Calculated properties

LDA+U run on MnNi3F8 [P2/m] finished: electron effective mass = 2.21 m_e
GGA-PBE run on Ga3AlPAs3 [Cm] finished: electron effective mass = 0.06 m_e
r²SCAN run on ordered MgS0.75Te0.25 [Pm], +0.75% uniaxial strain along [010] finished: electron effective mass = 0.26 m_e
optB88-vdW run on Bi2Sb2S3Se3 [R3m], at 1 GPa (remark: doubtful: the gap is so narrow that the bands may be inverted) finished: electron effective mass = 0.18 m_e
optB86b-vdW run on ordered Mo0.5W0.5Te2 [P-6m2] finished: electron effective mass = 0.48 m_e
GGA-PBE run on HfWO5 [I4mm] finished: electron effective mass = 0.44 m_e
GGA-PBE run on HgZn3S2Se2 [P3m1] finished: electron effective mass = 0.08 m_e
GLLB-SC run on double perovskite Cs2AgInF6 [Fm-3m], +3% uniaxial strain along [001], other dimensions held finished: electron effective mass = 0.51 m_e
optB88-vdW run on ordered ZnS0.8Se0.2 [I-4m2], -1.2% biaxial strain in the (001) plane finished: electron effective mass = 0.15 m_e
RPBE run on Sr2HfTiO6 [P4/mmm] (remark: doubtful) finished: electron effective mass = 0.67 m_e
LAK run on NaLaZr2O6 [Pmma] finished: electron effective mass = 0.79 m_e
GGA-PBEsol run on Sr3BaHF7 [Amm2] (remark: doubtful) finished: electron effective mass = 1.73 m_e
rev-vdW-DF2 run on Sn2AsBr [Pmn2_1], +2% biaxial strain in the (010) plane (remark: doubtful) finished: electron effective mass = 0.22 m_e
GGA-PBEsol run on HfTiO4 [P-4m2] (remark: doubtful) finished: electron effective mass = 1.04 m_e
mBJ run on Zr2TiSiO8 [I-4m2] finished: electron effective mass = 1.86 m_e
mBJ run on MgZn2S3 [P3m1] finished: electron effective mass = 0.30 m_e